Q: What does RPBE give for a trigonal ZrCu2P2(01-11) slab (#164)?
A: The adsorption energy of H by RPBE is 0.75 eV, the adsorption energy of OH by RPBE is -0.47 eV and the adsorption energy of H less that of OH by RPBE is 1.22 eV.

Task: estimate the RPBE result for a ThCr2Si2-type LaCo2Si2(0 0 1) slab.
Answer: adsorption energy of H by RPBE -0.23 eV, adsorption energy of N by RPBE -0.46 eV and adsorption energy of H less that of N by RPBE 0.23 eV

Task: estimate the RPBE result for a monoclinic Ni2Cu5Zn4(3 1 -2) slab (#12) (remark: relaxed again to a volume 8% larger than its try's).
Answer: adsorption energy of H by RPBE -0.34 eV, adsorption energy of CH3 by RPBE 1.09 eV and adsorption energy of H less that of CH3 by RPBE -1.43 eV

Q: What does RPBE give for a hexagonal LaCuSn(11-20) slab (#194)?
A: The adsorption energy of H by RPBE is -0.45 eV.

Q: What does RPBE give for a tetragonal NpGa2Ge(1 1 1) slab (#123)?
A: The adsorption energy of H by RPBE is 0.06 eV, the adsorption energy of CO by RPBE is -0.77 eV and the adsorption energy of H less that of CO by RPBE is 0.83 eV.

Task: estimate the RPBE result for a monoclinic NiCuZn(1 1 -2) slab (#12) (remark: relaxed again to a volume 8% larger than its try's).
Answer: adsorption energy of H by RPBE -0.34 eV

Task: estimate the RPBE result for a hexagonal Mg2PtSi(0001) slab (#194).
Answer: adsorption energy of H by RPBE -0.39 eV, adsorption energy of CO by RPBE -0.83 eV and adsorption energy of H less that of CO by RPBE 0.44 eV